Simulation summary

CaSn2Te4 (Cmcm) | r2SCAN+rVV10 | calcium electric field gradient (V_zz): 2.20 ×10²¹ V/m² | Ca-site field-gradient asymmetry parameter: 0.21 | magnitude of C_Q(Ca): 2.17 MHz | highest NQR transition frequency for Ca: 0.463 MHz | tin electric field gradient (V_zz): -11.7 ×10²¹ V/m² | Sn-site field-gradient asymmetry parameter: 0.06
Zr2WSi2 (P4/mbm) | r²SCAN | silicon electric field gradient (V_zz): 2.03 ×10²¹ V/m² | Si-site field-gradient asymmetry parameter: 0.17
Fe3IBr7 (P1) | r2SCAN+U+rVV10 | iodine electric field gradient (V_zz): -24.5 ×10²¹ V/m² | I-site field-gradient asymmetry parameter: 0.19 | magnitude of C_Q(I): 407 MHz | highest NQR transition frequency for I: 121 MHz
Sc3InO (Imma) | r²SCAN | indium electric field gradient (V_zz): -8.57 ×10²¹ V/m² | In-site field-gradient asymmetry parameter: 0.94 | magnitude of C_Q(In): 160 MHz | highest NQR transition frequency for In: 24.7 MHz | oxygen electric field gradient (V_zz): 1.43 ×10²¹ V/m² | O-site field-gradient asymmetry parameter: 0.53
K2AcRhO5 (Immm) | r²SCAN | potassium electric field gradient (V_zz): -3.13 ×10²¹ V/m² | K-site field-gradient asymmetry parameter: 0.08 | magnitude of C_Q(K): 4.57 MHz | highest NQR transition frequency for K: 2.29 MHz | rhodium electric field gradient (V_zz): -2.59 ×10²¹ V/m² | Rh-site field-gradient asymmetry parameter: 0.62
NH4SbCl6 (C2/c) | r2SCAN+rVV10 | nitrogen electric field gradient (V_zz): -0.062 ×10²¹ V/m² | N-site field-gradient asymmetry parameter: 0.84 | magnitude of C_Q(N): 0.031 MHz | highest NQR transition frequency for N: 0.029 MHz | antimony electric field gradient (V_zz): -1.65 ×10²¹ V/m² | Sb-site field-gradient asymmetry parameter: 0.18
Na2Ag2CdCl6 (C2/m) | r²SCAN | sodium electric field gradient (V_zz): 0.33 ×10²¹ V/m² | Na-site field-gradient asymmetry parameter: 0.19 | magnitude of C_Q(Na): 0.832 MHz | highest NQR transition frequency for Na: 0.418 MHz | silver electric field gradient (V_zz): -3.75 ×10²¹ V/m² | Ag-site field-gradient asymmetry parameter: 0.09
CaY5Al3 (P6_3/mcm) | r²SCAN | calcium electric field gradient (V_zz): -0.17 ×10²¹ V/m² | Ca-site field-gradient asymmetry parameter: 0.00 | magnitude of C_Q(Ca): 0.169 MHz | highest NQR transition frequency for Ca: 0.036 MHz | aluminum electric field gradient (V_zz): 0.69 ×10²¹ V/m² | Al-site field-gradient asymmetry parameter: 0.24
CaYMg2Au4 (R-3m) | r²SCAN | magnesium electric field gradient (V_zz): -0.06 ×10²¹ V/m² | Mg-site field-gradient asymmetry parameter: 0.00 | magnitude of C_Q(Mg): 0.274 MHz | highest NQR transition frequency for Mg: 0.082 MHz
C15H20N2O (Cc) | r2SCAN+rVV10 | oxygen electric field gradient (V_zz): 14.6 ×10²¹ V/m² | O-site field-gradient asymmetry parameter: 0.57 | magnitude of C_Q(O): 9.06 MHz | highest NQR transition frequency for O: 2.58 MHz
V2RhAl2 (I4/mmm) | r²SCAN | vanadium electric field gradient (V_zz): 3.95 ×10²¹ V/m² | V-site field-gradient asymmetry parameter: 0.00 | magnitude of C_Q(V): 4.97 MHz | highest NQR transition frequency for V: 1.07 MHz | rhodium electric field gradient (V_zz): -6.20 ×10²¹ V/m² | Rh-site field-gradient asymmetry parameter: 0.00
Ba5NbN4F2 (Amm2) | r²SCAN | niobium electric field gradient (V_zz): 0.30 ×10²¹ V/m² | Nb-site field-gradient asymmetry parameter: 0.71 | magnitude of C_Q(Nb): 2.30 MHz | highest NQR transition frequency for Nb: 0.367 MHz | fluorine electric field gradient (V_zz): -1.55 ×10²¹ V/m² | F-site field-gradient asymmetry parameter: 0.37
SrCo2Zn3 (P6/mmm) | r²SCAN | strontium electric field gradient (V_zz): 13.4 ×10²¹ V/m² | Sr-site field-gradient asymmetry parameter: 0.05 | magnitude of C_Q(Sr): 99.1 MHz | highest NQR transition frequency for Sr: 16.5 MHz | cobalt electric field gradient (V_zz): 1.23 ×10²¹ V/m² | Co-site field-gradient asymmetry parameter: 0.30
TiTaAlC (P-3m1) | r²SCAN | titanium electric field gradient (V_zz): 2.84 ×10²¹ V/m² | Ti-site field-gradient asymmetry parameter: 0.00 | magnitude of C_Q(Ti): 17.0 MHz | highest NQR transition frequency for Ti: 3.63 MHz | tantalum electric field gradient (V_zz): 9.05 ×10²¹ V/m² | Ta-site field-gradient asymmetry parameter: 0.00
Ba2AgN (Cmcm) | r2SCAN+rVV10 | silver electric field gradient (V_zz): 3.96 ×10²¹ V/m² | Ag-site field-gradient asymmetry parameter: 0.89 | nitrogen electric field gradient (V_zz): -0.30 ×10²¹ V/m² | N-site field-gradient asymmetry parameter: 0.50 | magnitude of C_Q(N): 0.149 MHz | highest NQR transition frequency for N: 0.130 MHz
PdPtAgAu (R3m) | r²SCAN | palladium electric field gradient (V_zz): -2.96 ×10²¹ V/m² | Pd-site field-gradient asymmetry parameter: 0.00 | magnitude of C_Q(Pd): 47.2 MHz | highest NQR transition frequency for Pd: 14.2 MHz | silver electric field gradient (V_zz): -3.63 ×10²¹ V/m² | Ag-site field-gradient asymmetry parameter: 0.00
NaCu3TiTe4 (P-43m) | r2SCAN+rVV10 | sodium electric field gradient (V_zz): 0.00 ×10²¹ V/m² | copper electric field gradient (V_zz): -1.03 ×10²¹ V/m² | Cu-site field-gradient asymmetry parameter: 0.00 | magnitude of C_Q(Cu): 5.49 MHz | highest NQR transition frequency for Cu: 2.74 MHz | titanium electric field gradient (V_zz): 0.00 ×10²¹ V/m²
LiNiGa (P6_3/mmc) | r²SCAN | lithium electric field gradient (V_zz): 0.14 ×10²¹ V/m² | Li-site field-gradient asymmetry parameter: 0.00 | magnitude of C_Q(Li): 0.131 MHz | highest NQR transition frequency for Li: 0.066 MHz | nickel electric field gradient (V_zz): 2.40 ×10²¹ V/m² | Ni-site field-gradient asymmetry parameter: 0.00
ScZnGaGe (Pmmm) | r²SCAN | germanium electric field gradient (V_zz): 14.2 ×10²¹ V/m² | Ge-site field-gradient asymmetry parameter: 0.25 | magnitude of C_Q(Ge): 67.3 MHz | highest NQR transition frequency for Ge: 11.2 MHz
BaNi(CO3)2 (R-3) | r2SCAN+U | barium electric field gradient (V_zz): -4.63 ×10²¹ V/m² | Ba-site field-gradient asymmetry parameter: 0.00 | magnitude of C_Q(Ba): 26.4 MHz | highest NQR transition frequency for Ba: 13.2 MHz | nickel electric field gradient (V_zz): 0.43 ×10²¹ V/m² | Ni-site field-gradient asymmetry parameter: 0.12
Sc2GaGe (Amm2) | r²SCAN | gallium electric field gradient (V_zz): -4.82 ×10²¹ V/m² | Ga-site field-gradient asymmetry parameter: 0.78 | magnitude of C_Q(Ga): 19.9 MHz | highest NQR transition frequency for Ga: 10.9 MHz | germanium electric field gradient (V_zz): -5.01 ×10²¹ V/m² | Ge-site field-gradient asymmetry parameter: 0.04
La2Ag3Al5 (P-4m2) | r²SCAN | lanthanum electric field gradient (V_zz): 4.43 ×10²¹ V/m² | La-site field-gradient asymmetry parameter: 0.57 | magnitude of C_Q(La): 22.1 MHz | highest NQR transition frequency for La: 4.57 MHz
Y2RuIrIn (Imm2) | r²SCAN | indium electric field gradient (V_zz): 21.9 ×10²¹ V/m² | In-site field-gradient asymmetry parameter: 0.64 | magnitude of C_Q(In): 408 MHz | highest NQR transition frequency for In: 65.8 MHz
AgCrSnSe4 (Imma) | r²SCAN | silver electric field gradient (V_zz): -2.79 ×10²¹ V/m² | Ag-site field-gradient asymmetry parameter: 0.76 | chromium electric field gradient (V_zz): -0.53 ×10²¹ V/m² | Cr-site field-gradient asymmetry parameter: 0.58 | magnitude of C_Q(Cr): 1.91 MHz | highest NQR transition frequency for Cr: 1.01 MHz